Computed values

1. Ti4CoCu3 (space group I4mm), (100) surface, 6.4 Å film: GGA-PBEsol work function 4.3 eV
2. La3ZnN (space group R-3c), (11-20) surface, 14.1 Å film: GGA-PBEsol work function 2.3 eV
3. AuBa4Sr(110) (space group P2_1/m), 10.6 Å thick film: HISS work function 2.4 eV
4. Mg5Zn(11-20) (space group P-6m2), 9.4 Å thick film: MS0 work function 3.4 eV
5. In2NiSc2Sn4(110) (space group Cmmm), 12.4 Å thick film: HSE work function 4.1 eV
6. CaHf2Ir2(100) (space group I4/mmm), 4.4 Å thick film: r2SCAN+SOC work function 3.3 eV
7. AuRh2Y2(100) (space group P4/mbm), 10.7 Å thick film: r²SCAN work function 3.2 eV
8. Ag2Sn(100) (space group I4/mmm), 7.3 Å thick film: r²SCAN work function 4.3 eV
9. CoNi3Pt2(010) (space group Cm), 3.9 Å thick film: r2SCAN+rVV10 work function 4.7 eV
10. GeScTe(100) (space group P4/nmm), 13.4 Å thick film: r²SCAN work function 4.5 eV
11. InBi2Se4 (space group R-3m), sheet, 1 layer: r2SCAN+D3(BJ) work function 4.9 eV
12. C2GeSnTi4(11-20) (space group P-6m2), 7.8 Å thick film: vdW-DF work function 3.3 eV
13. AgNiPt2(110) (space group P4/mmm), 7.7 Å thick film: GGA-PBEsol work function 5.2 eV
14. AlCu2Ta(110) (space group P4/mmm), 4.0 Å thick film: TM work function 4.3 eV
15. AgCu3(001) (space group Imma), 7.4 Å thick film: r²SCAN work function 4.3 eV
16. Ba2Ni2Rh(11-20) (space group R-3m), 6.3 Å thick film: HSE work function 2.5 eV
17. CoGeSc2Si(010) (space group C2/m), 7.8 Å thick film: GGA-PBEsol work function 4.1 eV
18. FeCoPtNi (space group I-4m2), (100) surface, 5.5 Å film: MS-B86bl work function 4.6 eV
19. GePtSr(001) (space group P2_13), 13.2 Å thick film: GGA-PBEsol work function 3.4 eV
20. CaLaS2(110) (space group P4/mmm), 8.6 Å thick film: r2SCAN+SOC (remark: doubtful) work function 1.9 eV
21. CrRu3(100) (space group Imm2), 8.0 Å thick film: HSE work function 4.3 eV
22. Ir4Ru(100) (space group I4/m), 6.0 Å thick film: MGGAC work function 5.0 eV
23. Mg4Ga2N (space group I41/amd), (110) surface, 6.0 Å film: HSE work function 3.4 eV
24. Au3Pd2Sn2(010) (space group C2/m), 7.0 Å thick film: v2-sregTM work function 4.5 eV
25. AlCuGa(100) (space group P4/nmm), 16.3 Å thick film: HSE work function 4.5 eV
26. MoPt2Ag (space group P4/mmm), (110) surface, 5.9 Å film: WC work function 4.8 eV
27. MoPdTi2(110) (space group Fm-3m), 6.6 Å thick film: GGA-PBEsol work function 4.6 eV
28. AlGa2Zr6, slab model of the (10-10) surface, ~13 Å thick, indexed on the ordered crystal's axes, outermost Ga replaced by In: HSE work function 3.9 eV
29. HfZr2(001) (space group Cmcm), 12.7 Å thick film: r²SCAN work function 4.3 eV
30. InPd3(311) (space group Pm-3m), 6.0 Å thick film: vdW-DF-C09 work function 4.5 eV
31. NbSe6Zr2, Te_Se (next to 1 Nb and 2 Zr) in a sheet, 1-in-18 replacement: r2SCAN+D3(BJ)-ATM work function 5.1 eV
32. AuNiPdSn2(11-20) (space group P3m1), 4.4 Å thick film: GGA-PBEsol work function 4.6 eV